hexagonal MoReS4 in P-6m2 by vdW-DF-cx (remark: doubtful: the average over energy may be far from the value at the Fermi level itself, and can even change the other way) => N(E) within ~0.2 eV of EF 0.566 states/eV per atom
CoSCl in C2/m, on the lattice of VSCl by r2SCAN+rVV10 => computed direct gap Eg,dir 1.289 eV
Sc4Te3Se in Cmmm, +1.2% uniaxial strain along [100] by PET-MAD-S 1.6 (machine-learned potential) => volume 24.2 Å³/atom
Sn3Ta2SSe9 in P3m1 by HSE06 => computed band-gap energy 0.00 eV
C22H24S2 in P-1 by HSE06+D3 => computed direct gap Eg,dir 3.544 eV
orthorhombic NbS4Sn in Pmmn by rev-vdW-DF2 => N(E) within ~0.4 eV of EF 0.510 states/eV per atom
BrIIn2, 2D sheet by PBEsol => computed direct gap Eg,dir 1.780 eV
1T-HfTe2, applied [1-100]–[11-20] shear of +0.75% by r2SCAN+D3(BJ) => N(E) within ~0.2 eV of EF 0.162 states/eV per atom, avg. Fermi velocity vF 3.666 10⁵ m/s, strain energy 0.180 meV per atom, shearing stress (τ) 0.252 GPa